Computed values

- 8-formula-unit perovskite SrHfO₃ cell containing 2 Ga in place of Hf and 1 vacant O site, lowest arrangement found, stress-free, space group Amm2: LDA (remark: not checked against measurements; its symmetry isn't settled) calculated band gap 3.19 eV
- Ru(0001) surface covered by a quarter monolayer of oxygen on hcp sites in a (2×2) pattern, reaction MoOCl4 → MoCl4* + O*, A = 1.01 nm² per cell: rev-vdW-DF2//r2SCAN+rVV10 (remark: not checked against measurements) reaction energy (from the separated reactants to the adsorbed products) -2.58 eV
- loss of one F atom from adsorbed Ti(NH₃)F₃ to the N/Ti-terminated TiN(100) surface, leaving Ti(NH₃)F₂* and F*: optB88-vdW//rev-vdW-DF2 (remark: the same calculation in rev-vdW-DF2 missed its lab check) activation barrier from the adsorbed reactant 1.10 eV
- CHCCH adsorbed on the Mo (111) facet: RPBE//rev-vdW-DF2 (remark: the same calculation in rev-vdW-DF2 missed its lab check) formation energy (against CH4(g) and H2(g)) 3.41 eV
- Sb-doped wurtzite AlN with Sb on 8.33% of cation sites, unstressed, disorder represented by a single Al₄₄Sb₄N₄₈ quasirandom cell: r2SCAN (remark: the same calculation in r2SCAN+rVV10 missed its lab check) optical permittivity perpendicular to c 4.97, optical permittivity along c 5.12
- the gas-phase dissociative ionization e⁻ + AuCl(PMe3) → Au(PMe3)⁺ + Cl + 2 e⁻: B2GP-PLYP-D3(BJ)//ωB97X-D3(BJ) (remark: not checked against measurements) thermochemical threshold energy at 0 K 10.21 eV
- an extra Cu atom in amorphous SiO2 with one OH group to six Si, charge +2, Fermi level at mid-gap, mean over cells' lowest sites: r2SCAN (remark: not checked against measurements; the glass is a bond-switching model) solution energy (against bulk Cu) 4.25 eV, solution energy (against a free Cu atom) 0.35 eV
- InGaZnO₄ in the amorphous state, O atom (bonded to 2 In and 1 Ga; 3.83 Å from the defect) at an O vacancy (charge +2; the missing O was bonded to 2 In and 1 Ga; nearest metals In at 2.3 Å, In at 2.5 Å, Ga at 3.0 Å, In at 3.2 Å and Ga at 3.4 Å): r2SCAN (remark: such values missed their lab check; a learned potential made the glass) quadrupole coupling C_Q of ¹⁷O 5.22 MHz, field-gradient asymmetry η 0.33
- Al(C₂H₅)₃Cl on the Al/Ni-terminated (110) surface of NiAl: optB88-vdW//rev-vdW-DF2 (remark: the same calculation in rev-vdW-DF2 missed its lab check) formation energy (against Al(s), CH4(g), HCl(g) and H2(g)) 1.90 eV
- polar o-HfO₂ with 6.25% of the cations replaced by Si, uniform switching through the tetragonal structure, (111) film, ε_biax = +1%, one quasirandom Hf₃₀Si₂O₆₄ cell: PBEsol (remark: the same calculation in r2SCAN+rVV10 missed its lab check; the tetragonal structure is distorted; real films switch at far lower fields) intrinsic coercive field from the path's steepest slope (forward) 31.6 MV/cm, intrinsic coercive field from the path's steepest slope (backward) 10.4 MV/cm
- Y2Ni3Si5 [Ibam], r2SCAN structure, axes c < a < b: PBEsol + Boltzmann transport with a constant mean free path (remark: not checked against measurements) transverse orbital magnetoresistance Δρ/ρ (averaged over three axes, with field times mean free path at 100 T nm) 4.6 %, transverse orbital magnetoresistance Δρ/ρ (averaged over three axes, with field times mean free path at 1000 T nm) 100 %, longitudinal orbital magnetoresistance Δρ/ρ (averaged over three axes, with field times mean free path at 100 T nm) 2.0 %, longitudinal orbital magnetoresistance Δρ/ρ (averaged over three axes, with field times mean free path at 1000 T nm) 33 %
- indium zinc oxide (amorphous, 2 In per 1 Zn), O atom (of a hydroxyl; neighbours Zn at 2.08 Å (which has 5 O), In at 2.24 Å (5 O), Zn at 2.26 Å (5 O); H at 0.980 Å; 0.98 Å from the defect) at interstitial H (charge -1; as a hydroxyl; nearest metals Zn at 2.5 Å, Zn at 2.6 Å, In at 2.6 Å, In at 2.6 Å and In at 2.8 Å): LAK ΔSCF on r2SCAN geometries (remark: a learned potential made the glass; it may ionize in a larger cell; metals trap two of the electrons, and in HSE06 such forms are almost never as stable as charge +1; includes a lasting rearrangement of the glass; without the cell's charged background, about 0.2 eV higher per unit of positive charge) core-level O 1s binding-energy shift (relative to its element's mean in the defect-free film) 1.24 eV
- isolated carbon adatom on an unsupported 2H-MoSe₂ monolayer: HSE06 (remark: the same atoms are lower as another defect; such sites, shapes and spins missed their lab check) net spin moment (charge +2) 0.0 μB, distance from the C atom to its nearest neighbour, Se (charge +2) 1.94 Å, height of the C atom above the sheet's outer atomic plane (charge +2) 0.23 Å, Bader charge of the C atom (charge +2) -0.84 e, net spin moment (charge +1) 1 μB, distance from the C atom to its nearest neighbour, Se (charge +1) 1.92 Å
- splitting of adsorbed AlI₃ into adsorbed AlI₂ and one iodine adatom on the Al-terminated (001) face of theta-phase CuAl₂ precovered with copper at an areal density of 21.9 atoms/nm², in-plane cell area 1.46 nm²: optB88-vdW//rev-vdW-DF2 (remark: the same calculation in rev-vdW-DF2 missed its lab check on clean surfaces' barriers; the layer has a lower arrangement that the search missed; the surface itself rearranges; the layer rearranges into a lower form than its reference; the layer is metastable; no saddle was found on the path; a reactant or product has no intact minimum; further bonds break past the saddle) energy of the proposed path's top relative to the gas-phase reactant -2.24 eV
- an isolated pair of neutral Li and Co atoms, lowest electronic state found, spin-unrestricted: scalar-relativistic MP2 (remark: unlike r2SCAN's) net number of unpaired spins (1 Å apart) 0.00
- loss of H⁺ from the neutral complex [HfCl(OH)₃(H₂O)₂] to give [HfCl(OH)₄(H₂O)]⁻ in water: ωB97M-V/SMD//B3LYP-D4 with 12 explicit outer waters (remark: this method missed its lab check; the method's mean absolute error on like measurements is 1.6 log units) pKa at 25 °C 5.1, standard Gibbs energy of reaction at 25 °C 29.2 kJ/mol
- wurtzite GaN, Mo_Ga, defect density 1e20 cm-3, +1 charge state, 2 unpaired spins, electron-phonon scattering not included: r2SCAN + T-matrix and Boltzmann transport (remark: this method missed its lab check on dopants that give free carriers; the defect's scattering is probably a little low; leaves out scattering by the defect's spin or reorientation) mean phonon-defect scattering rate (1 THz) 0.064 ns⁻¹, mean phonon-defect scattering rate (1.5 THz) 0.38 ns⁻¹, mean phonon-defect scattering rate (2 THz) 1.6 ns⁻¹, mean phonon-defect scattering rate (3 THz) 44 ns⁻¹, mean phonon-defect scattering rate (4 THz) 69 ns⁻¹, mean phonon-defect scattering rate (6 THz) 30 ns⁻¹
- gaseous SbHCl, name: chlorohydridoantimony: binary-encounter-Bethe (BEB) theory on Hartree-Fock orbitals with an ωB97M-V threshold (remark: not checked against measurements) peak total electron-impact ionization cross section 8.34 Å², electron energy at the peak of the ionization cross section 58 eV
- amorphous InGaZnO_x (In/Ga/Zn molar ratio 3/1/2), O atom (bonded to 2 In and 1 Ga; to 3 In and 1 Ga without the defect; 3.12 Å from the defect) at an O vacancy (charge 0; the missing O was bonded to 2 In, 1 Ga and 1 Zn; nearest metals In at 1.5 Å, In at 1.7 Å, Ga at 2.3 Å, Zn at 2.9 Å and Ga at 3.4 Å): r2SCAN (remark: not checked against measurements; a learned potential made the glass; includes a lasting rearrangement of the glass; with the core hole its sign may differ) initial-state O 1s binding-energy shift (relative to its element's mean in the defect-free film) 0.00 eV, initial-state O 1s binding-energy shift (relative to the same atom without the defect) -0.24 eV
- fluorinated bixbyite In₂O₃(111), F areal density 3.4 × 10¹⁴ cm⁻², reaction In(Me2amd)3* → In vacancy + In(Me2amd)3(g) (Me2amd = N,N'-dimethylacetamidinate) at a top In atom (originally bonded to 3 O and 3 F), surface area of 1.78 nm² per cell: RPBE//r2SCAN+rVV10 (remark: not checked against measurements; a state may be metastable) desorption energy of the etch product -1.17 eV
- BN [F4̄3m], Tl replacing B at the coherent twin interface with (111) twin plane, rotation twin, q = 0: HSE06 on r2SCAN geometries (remark: not checked against measurements) segregation energy (on the site nearest the fault plane, negative if bound) -0.257 eV, segregation energy (on the lowest site near the fault, negative if bound) -0.264 eV
- Yb-doped wurtzite GaN with Yb on 8.33% of cation sites, unstressed, disorder represented by a single Ga₄₄Yb₄N₄₈ quasirandom cell: r2SCAN (remark: not checked against measurements) static permittivity perpendicular to c (at fixed strain) 9.94, static permittivity along c (at fixed strain) 11.31
- gas-phase ion-pair formation e⁻ + InMe2(SiH3) → InMe(SiH3)⁺ + CH3⁻ + e⁻: r2SCAN-D4//ωB97X-D3(BJ) (remark: not checked against measurements) thermochemical threshold energy at 0 K 8.52 eV
- beta-Si₃N₄ [P6₃/m], Feᵢ, charge -2, spin 1, about Cs symmetry, nucleus: Si with 4 N at 1.79 to 1.89 Å and 1 Fe at 2.29 Å, 2.29 Å from the atom with the most spin, mean of 2 alike: DD-PBE0 on HSE06 geometries net spin on the atom (in its Voronoi cell) -0.110 electrons